Computed values

orthorhombic Hf₃Zr₆N [Cmc2₁] by HSE03 -> calculated VBM–CBM gap 0.00 eV
monoclinic Ti₄Mo₃(0 1 0) surface [Cm], 4.7 Å thick by DFT (PBEsol) -> calculated VBM–CBM gap 0.00 eV
monoclinic GeSiO₄ [P2₁/c] by WC -> calculated VBM–CBM gap 3.07 eV
AuInBi [P63mc] by DFT (PBEsol) -> calculated VBM–CBM gap 0.00 eV
trigonal LaCoPoO₆ [P312] by optPBE-vdW -> calculated VBM–CBM gap 0.69 eV
SrAu2Ga2Sn [P-3m1], (11-20) surface, 9.0 Å film by HSE12s -> calculated VBM–CBM gap 0.00 eV
rhombohedral SrMgPd₂(112̄0) surface [R3̄m], 13.5 Å thick by DFT (PBEsol) -> calculated VBM–CBM gap 0.00 eV
rhombohedral BaOsF₆ [R3̄m] by GW (G0W0 from r2SCAN) -> calculated VBM–CBM gap 3.52 eV